Simulation summary

## aminated monoclinic HfO2(001), with 3.8 bridging NH2 and 3.8 bridging OH per nm², then modified (added HF: 5.7 per nm²), recoil ejection of NH3 from the surface, centre-of-mass kick of 0.6074 eV on NH3 away from the surface along its normal, not covalently bonded, N lying 0.73 Å below the highest atom, 1.06 nm² cell, 0 K, single run
r2SCAN molecular dynamics results
vertical displacement of NH3 at 20.8 fs: 0.52 Å
vertical displacement of NH3 at 44.8 fs: 1.01 Å
vertical displacement of NH3 at 74.8 fs: 1.50 Å
vertical displacement of NH3 at 113.8 fs: 2.01 Å